Computed values

Calculations on BaAm2Si2S8 in Cc with r2SCAN yield a mean Bader charge on barium atoms of 1.54 e, a mean Bader charge on americium atoms of 1.86 e, a mean Bader charge on silicon atoms of 2.71 e and a mean Bader charge on sulfur atoms of -1.33 e.
Calculations on η-Ti4Ni2O with r2SCAN yield a mean Bader charge on titanium atoms of 1.17 e, a mean Bader charge on nickel atoms of -1.61 e and a mean Bader charge on oxygen atoms of -1.48 e.
With r2SCAN, we obtain for RaSr2(PO4)2 in R-3m a mean Bader charge on radium atoms of 1.68 e, a mean Bader charge on strontium atoms of 1.69 e, a mean Bader charge on phosphorus atoms of 3.85 e and a mean Bader charge on oxygen atoms of -1.59 e.
Calculations on Ni2Co(PO4)2 in P21 with r2SCAN+U yield a mean Bader charge on nickel atoms of 1.40 e, a mean Bader charge on cobalt atoms of 1.48 e, a mean Bader charge on phosphorus atoms of 3.85 e and a mean Bader charge on oxygen atoms of -1.50 e.
Calculations on La4MgZn3 in Pmmm with r2SCAN yield a mean Bader charge on lanthanum atoms of 0.98 e, a mean Bader charge on magnesium atoms of -0.25 e and a mean Bader charge on zinc atoms of -1.22 e.
With r2SCAN, we obtain for YIr2PdB in P4/mmm a mean Bader charge on yttrium atoms of 1.82 e, a mean Bader charge on iridium atoms of -0.76 e, a mean Bader charge on palladium atoms of -0.34 e and a mean Bader charge on boron atoms of 0.03 e.
Calculations on Ca2CuZn2Sb3 in P63/mmc with r2SCAN+rVV10 yield a mean Bader charge on calcium atoms of 1.42 e, a mean Bader charge on copper atoms of -0.27 e, a mean Bader charge on zinc atoms of 0.38 e and a mean Bader charge on antimony atoms of -1.11 e.
With r2SCAN, we obtain for SrPtP2O7 in Imma a mean Bader charge on strontium atoms of 1.75 e, a mean Bader charge on platinum atoms of 0.93 e, a mean Bader charge on phosphorus atoms of 3.86 e and a mean Bader charge on oxygen atoms of -1.49 e.
With r2SCAN, we obtain for HfSn in P213 a mean Bader charge on hafnium atoms of 1.12 e and a mean Bader charge on tin atoms of -1.12 e.
Calculations on K3NaPu2O9 in P-3m1 with r2SCAN+U yield a mean Bader charge on potassium atoms of 0.87 e, a mean Bader charge on sodium atoms of 0.89 e, a mean Bader charge on plutonium atoms of 2.73 e and a mean Bader charge on oxygen atoms of -0.99 e.
With r2SCAN, we obtain for Sr8Pd3Ag2 in Cmmm a mean Bader charge on strontium atoms of 1.20 e, a mean Bader charge on palladium atoms of -1.90 e and a mean Bader charge on silver atoms of -1.95 e.
Calculations on Sr2GeTe4 in P21/m with r2SCAN+rVV10 yield a mean Bader charge on strontium atoms of 1.51 e, a mean Bader charge on germanium atoms of 0.45 e and a mean Bader charge on tellurium atoms of -0.87 e.